Calculated properties

Calculations on the aqueous Ge(OH)3-OGe(OH)3 + H3PO4 reaction (Ge–O cleavage, GeO2 cluster model) (associative pathway, 6 additional explicit waters, etchant concentration 1 mol/L) with LC-ωPBE-D3(BJ)/SMD//B3LYP-D4 (remark: this method missed its lab check) yield a complexation free energy at 25 °C (reactant complex minus separated reactants) of 15.1 kJ/mol, a G(TS1) − G(separated reactants) for Ge–O formation at 25 °C of 41.3 kJ/mol, a free energy of intermediate 1 (adduct) at 25 °C with respect to the separated reactants of 31.8 kJ/mol, a G(INT2, adduct) − G(separated reactants) at 25 °C of 31.6 kJ/mol and a Gibbs free energy change from the separated reactants to the product complex at 25 °C of 6.5 kJ/mol. With r²SCAN on r²SCAN+rVV10 geometries, we obtain for a surface Si atom (bonded to 3 N, and to N of the adsorbate; 0.2 Å below the adsorbate-free surface's top heavy atom; Si-N 1.72 to 1.77 Å, Si-adsorbate N 1.84 Å) beside intact adsorbed Sn(NMe2)4 on clean (0001) surface of β-Si3N4 (adsorption density 0.67 nm⁻²) (remark: the surface is metastable, as it has a lower form) a Si Bader charge (ground state) of 3.05 e and a Bader charge on Si in the core-hole state, including the charge of the hole of 2.91 e. Calculations on a surface Hf atom (bonded to 6 O, and to N of the adsorbate; 1.0 Å below the adsorbate-free surface's top heavy atom) beside reacted ZrCp(NMe2)3 (turned into C11H24N3Zr (with H from the slab, on Hf and O)) on hydroxylated (001) surface of monoclinic HfO2 with 7.6 bridging OH groups per nm² (adsorption density 0.95 nm⁻²) with r²SCAN on r²SCAN+rVV10 geometries (remark: other products may be lower) yield a Hf Bader charge (ground state) of 2.65 e and a Bader charge on Hf in the core-hole state, including the charge of the hole of 2.77 e. With r²SCAN+rVV10 on rescaled r²SCAN geometries, we obtain for P migration by the interstitial mechanism in WSi2 in I4/mmm (on the way P takes a site of Si and pushes that atom out) (remark: not checked against measurements; reaching this path from the most stable site may cost more) a diffusion barrier along [001] without ZPE correction of 1.24 eV and a ZPE-corrected migration barrier in the [001] direction (ZPE from r2SCAN) of 1.22 eV. With rev-vdW-DF2, we obtain for AlCl3 adsorbed on the Ni (111) facet (remark: some starts fell apart, so it may be short-lived) a zero-point energy change on adsorption (ΔZPE) of 0.01 eV, a q_Bader(ads) of 0.09 e, an adsorbate-induced work function change, one adsorbate per 0.85 nm² of 0.44 eV and an ω_max of the adsorbate (harmonic) of 512 cm-1. With r²SCAN, we obtain for a Be–Li defect pair (Be_{Ga}–Li_{i}) in β-gallium(III) oxide in C2/m, no. 12 (charge 0, at a 4-fold site of Ga, Cs symmetry, atom: the defect's Be, with 3 O and 1 Li as neighbours) an ω_E (stiffest axis, all other atoms clamped) of 861 cm-1, a single-atom vibrational frequency along the axis of intermediate stiffness with all other atoms frozen of 774 cm-1 and an Einstein-oscillator wavenumber ν̃_E for one atom vibrating along its axis of smallest force constant in an otherwise rigid lattice of 421 cm-1. With DD-PBE0 on HSE06 geometries, we obtain for an Ag–Li defect pair (Ag_{Zn}–Li_{Zn}) in wurtzite zinc oxide (charge 0, spin 1, about Cs symmetry, nucleus: Li with 4 O at 1.94 to 2.05 Å, part of the defect, 3.36 Å from the atom with the most spin) a ⁷Li isotropic hyperfine coupling constant of -0.64 MHz, an axial component b of the ⁷Li hyperfine tensor (A∥ = A_iso + 2b) of 0.92 MHz, a ⁷Li quadrupole coupling constant (QCC) of -0.10 MHz and an integrated spin magnetization in the atom's Voronoi volume of -0.001 electrons. With HSE06, we obtain for a S vacancy (V_{S}) in 2H-molybdenum disulphide (overall spin moment 0 μB when the defect charge is 0, 1 μB when it is -1) (remark: may be a broken-symmetry spin state; from an extrapolated curve; such barriers missed their lab check, and real ones can be far lower) a classical electron trapping barrier from configuration-coordinate potential energy curves, defect charge 0 before capture of 0.76 eV and a classical hole capture barrier at charge -1 from the configuration coordinate diagram of 1.57 eV. Calculations on ZnO:Pb (P63mc, [Pb] = 1.2×10²¹ cm⁻³, 2.78% of Zn sites) (periodic neutral impurities, r2SCAN lattice of the undoped host, spin-orbit coupling neglected) with LAK on r²SCAN geometries (remark: not checked against measurements; the conduction band edge is ill-defined) yield a ΔE of the lowest split CBM level (doped minus undoped) of -1.166 eV, a spectral weight of the lowest level formed by splitting of the conduction band edge E_c of 35 %, a doping-induced shift of the second-lowest level of the split conduction band edge of 0.515 eV and an unfolding weight of the second CBM sublevel in order of increasing energy of 62 %. With RPBE on rescaled PBEsol geometries, we obtain for the ledge along [001] on the (110)-oriented surface of iridium in Fm-3m, no. 225 (obtained from the unreconstructed stepped (210) surface with single-layer steps and 4.1 Å terraces) (remark: rough, as it depends on the slab's thickness; such dipoles came out smaller than the few measured ones) a dipole moment per step-edge period μ_step (positive for a work function decrease) of -0.026 D. With a collision-limit estimate on ωB97M(2)//PBE0-D3(BJ), we obtain for the gas-phase reaction W(CO)5(PH3) → W(CO)4(PH3) + CO (remark: not checked against measurements) a log10 of the upper-bound first-order rate constant (s⁻¹) in the high-pressure limit at 200 °C of -3.3, a log10 of the upper-bound first-order rate constant (s⁻¹) in the high-pressure limit at 300 °C of 0.5 and a log10 of the upper-bound first-order rate constant (s⁻¹) in the high-pressure limit at 400 °C of 3.1. With r²SCAN ΔSCF on r²SCAN+rVV10 geometries, we obtain for a surface Ru atom (bonded to 9 Ru, and to P of the adsorbate; 1.1 Å below the adsorbate-free surface's top heavy atom) beside intact adsorbed PCl3 on Ru(0001) with a quarter monolayer of atomic oxygen adsorbed at hcp hollows in a (2×2) arrangement (adsorption density 0.99 nm⁻²) (remark: its lab check passed, but had no case like this; at best metastable, as a reacted form is lower) an E_B(Ru 3d5/2) (E_F = 0, calibrated to one experimental line) of 279.60 eV, a Ru 3d5/2 chemical shift referenced to the substrate's own Ru 3d5/2 line of -0.39 eV, an initial-state contribution to the substrate-referenced ruthenium 3d5/2 binding-energy shift of -0.54 eV and a final-state relaxation term in BE(Ru 3d5/2) − BE(substrate Ru 3d5/2) of 0.15 eV. With DD-r²SCAN, we obtain for a S–F defect pair (S_{Ge}–F_{i}) in germanium-I (lowest-energy configuration for each charge state) a relaxation volume in charge state +1 with the Fermi level at the valence band maximum of 12.8 Å^3, a trace of the relaxation volume tensor for q = +1, E_F at the CBM of 20.6 Å^3, a dE_f/dε_∥ ((001) biaxial strain, tension positive, charge state +1, E_F = E_VBM) of -77 meV/%, a dE_f/dε for uniaxial stress ∥ [110] (ε > 0 in tension, q = +1, E_F = E_VBM, min. over orientations) of -52 meV/% and an upper limit over orientations of the formation energy vs. tensile strain slope, uniaxial stress along [110], charge +1, Fermi energy at the valence band edge of -24 meV/%. Calculations on Pb at the Zr position (Pb_{Zr}) in monoclinic zirconium dioxide (charge -1, spin 1/2, about C1 symmetry, nucleus: O with 3 Zr at 2.13 to 2.23 Å and 1 Pb at 2.38 Å, 2.38 Å from the atom with the most spin) with HSE06 (remark: this charge is never the stable one) yield a local p-channel spin population (PAW-sphere projection) of 0.054 electrons. Calculations on B substituting for Si at the Σ3 (112)[1-10] symmetric tilt grain boundary in diamond-cubic Si (substituting on the most compressed Si site, charge -1, one solute atom per 1.45 nm²) with r²SCAN (remark: not checked against measurements; no finite-size charge correction; its zero is rough, as the thin grains aren't like the bulk) yield a ΔE_seg (bulk Si substitutional reference, negative = exothermic segregation) of -0.26 eV. Calculations on the reaction CH* → C* + H* on Rh(100) with optB88-vdW//rev-vdW-DF2 (remark: the same calculation in rev-vdW-DF2 missed its lab check) yield a transition-state energy relative to the adsorbed reactant of 0.74 eV. With r²SCAN + T-matrix and Boltzmann transport, we obtain for Ni at the Si position (Ni_{Si}) in 4H-silicon carbide in P63mc, no. 186 (4H polytype, hexagonal silicon site, q = -2, 2 unpaired spins, without phonon-carrier scattering, orientation-averaged) (remark: this method missed its lab check on dopants that give free carriers; the defect's scattering is probably a little low; leaves out scattering by the defect's spin or reorientation) a phononic thermal conductivity at 300 K with 1 × 10¹⁷ defects per cubic centimeter of 426 W/mK, a phonon thermal conductivity at 300 K and a defect density of 1 × 10¹⁸ cm⁻³ of 406 W/mK, a k_L (300 K, defect conc. 1e19 cm⁻³) of 320 W/mK and a κ_L at 300 K with 1 × 10²⁰ defects/cm³ of 175 W/mK. Calculations on the reaction MoOF4* → MoOF3* + F* on Mo(110) precovered with 10.7 CO per nm² (1.12 nm² cell) with harmonic transition-state theory on optB88-vdW//rev-vdW-DF2 (remark: the same calculation in rev-vdW-DF2 missed its lab check on clean surfaces' barriers; a ligand has nearly left the adsorbed molecule; may be too fast, as any rise to the separated fragments isn't counted) yield a log10 of the rate constant of the forward reaction in s⁻¹ at 200 °C of 8.5, a log10 of the rate constant of the forward reaction in s⁻¹ at 300 °C of 9.3 and a log10 of the rate constant of the forward reaction in s⁻¹ at 400 °C of 9.8. With scalar-relativistic CCSD(T), we obtain for an isolated pair of neutral Re and Tl atoms (lowest electronic state found, head-on collision, by centre-of-mass energy) (remark: not checked against measurements; lacks spin-orbit coupling, which matters here; less sure, as one determinant describes the pair poorly) a minimum internuclear distance at a collision energy of 1 eV of 2.271 angstrom and a minimum internuclear distance at a collision energy of 3 eV of 2.105 angstrom. Calculations on the transition state for C penetration into the Ti(0001) surface (between the most stable adsorbed and absorbed (≤ 2.15 Å deep) states of C, at 1.9 atoms/nm²) with rev-vdW-DF2 (remark: magnetic, but relaxed without spin) yield a lower frequency of the two C modes orthogonal to the reaction coordinate in a rigid host of 486 cm-1 and a higher of the two C vibrational frequencies perpendicular to the path (host atoms fixed) of 610 cm-1. Calculations on Li at the Ge position (Li_{Ge}) in Ge4SeS3 in P-1, no. 2 (atomically ordered alloy, substitution at the 2i Wyckoff site, 3 neighbouring S atoms, average site–S distance 2.44 Å) with HSE06 + a hydrogenic model with r²SCAN's band mass (remark: not checked against measurements) yield a (0/-) acceptor level above the valence band of 0.04 eV and a (0/-) acceptor level below the conduction band of 1.59 eV. With HSE06 on r²SCAN geometries, we obtain for a Zn atom (bonded to 4 O at 1.93 to 2.00 Å) in a-GaZnO (Ga:Zn = 1:2) (non-defective cell, melt-quench realization 5) (remark: such values missed their lab check; a learned potential made the glass) a ⁶⁷Zn NQCC (C_Q) of -11.4 MHz. With r²SCAN, we obtain for a twin boundary on the (50-53) plane of WC-type TaN (remark: not checked against measurements; a lower structure may exist) an E_GB of 2.756 J m⁻² and a V_xs/A of 0.54 angstrom. Calculations on an additional Cl atom in a-TiN (in one cell, at the highest saddle of the easiest endless path, with nearby atoms Ti 2.34, Ti 2.39, Ti 2.44, N 2.55, N 2.60, Ti 2.62, N 2.68, Ti 2.97 Å away, without zero-point energy) with RPBE on rescaled r²SCAN geometries (remark: not checked against measurements; one hop may have a higher saddle; an unconverged hop may be higher; for H in metallic glasses such barriers are mostly above the measured ones; a learned potential made the glass) yield an activation energy of permeability (per atom, from Cl2 gas) of 2.40 eV.